Simulation summary

monoclinic MgSc₆HfO₁₂ [C2] (-0.5% biaxial strain in the (001) plane) was studied in PW91, where its hole eff. mass (directional harmonic avg.) equals 2.829 m₀. Within r²SCAN, tetragonal SrAl₂HfO₆ [P4/mmm] is found to have a volume of 9.9 Å3/atom. δ′-LiAl₃ [Pm-3m] (-0.75% uniaxial strain along [111]) was studied in PBEsol, where its lattice parameter a equals 4.004 Å, its ρ_calc equals 2.273 g/cc, its average nearest-neighbor distance ⟨dNN⟩ equals 2.823 Å, its minimum distance from Li to its nearest neighbors equals 2.823 Å, its distance from Li to its farthest first-shell neighbor equals 2.840 Å and its average transverse strain equals 0.185 %. Experimentally, unstrained LiAl3 (δ' (L1_2), Pm-3m) has a = 4.01 Å (precipitate in Al-Li alloys). Within CHGNet 0.3.0 (machine-learned potential), orthorhombic ordered Sn₀.₅Ge₀.₅O₂ [Cmmm] (+1% uniaxial strain along [100]) (remark: without LO-TO splitting) is found to have a top zone-centre optical mode of 714 cm⁻¹. Within AM05, tetragonal SrNbO₂Se [P4/mmm] (at 15 GPa) (remark: doubtful) is found to have an electronic DOS in a window of about ±0.2 eV centered on the Fermi energy of 0.266 states/eV per atom. tetragonal ZnGeO₂ [P4/nmm] was studied in MACE-MPA-0 (machine-learned potential) (remark: doubtful: it includes the strain energy of another functional's geometry), where its ΔEf equals -1.16 eV atom⁻¹. Within PBEsol, TaZr2NbO8 [P-4m2] is found to have a ΔEf of -2.99 eV atom⁻¹. Within GFN1-xTB (tight binding), tetragonal In₆P₃As₂Sb [P-4m2] (-2.4% uniaxial strain along [110]) is found to have an elastic strain energy of 1.588 meV/atom and an axial stress under uniaxial loading (tensile positive) of -0.725 GPa. Within GW (G₀W₀@PBE), monoclinic Li₄YTaO₆ [C2] (+2.4% uniaxial strain along [100]) is found to have a theoretical lowest direct bandgap of 5.939 eV. Within LAK, hexagonal La₂Co₂I [P-6m2] is found to have an electronic DOS in a window of about ±0.2 eV centered on the Fermi energy of 0.665 states/eV per atom. Within B3PW91, hexagonal diamond elemental silicon [P6₃/mmc] is found to have a theoretical lowest direct bandgap of 2.192 eV. Experimentally, Si (Fd-3m) has a smallest direct gap of 3.4 eV (300 K). trigonal InGa₂As₃ [P3m1] (+1.6% biaxial strain in the (10-10) plane) was studied in PBE0 (remark: doubtful: the step to a band edge, which was taken from another method's bands, may not hold here), where its theoretical lowest direct bandgap equals 0.983 eV. rock-salt InN [Fm-3m] (-1.5% biaxial strain in the (001) plane) was studied in SevenNet-0 (machine-learned potential), where its elastic strain energy equals 4.331 meV/atom and its average in-plane stress (tensile positive) equals -3.682 GPa. trigonal ordered Sn₀.₅Si₀.₅S₂ [P3m1] was studied in r²SCAN, where its hole eff. mass (directional harmonic avg.) equals 0.695 m₀. Within PET-OMat-S (machine-learned potential), orthorhombic Cu₂In₃Sn [Amm2] is found to have a lowest Γ-point phonon frequency excluding acoustic modes (imaginary reported as negative) of 25.29 cm⁻¹. Within HSE06@PBE, GaAlAsSb [R3m] (+1.5% uniaxial strain along [0001], other dimensions held) is found to have a theoretical band gap Eg of 0.95 eV.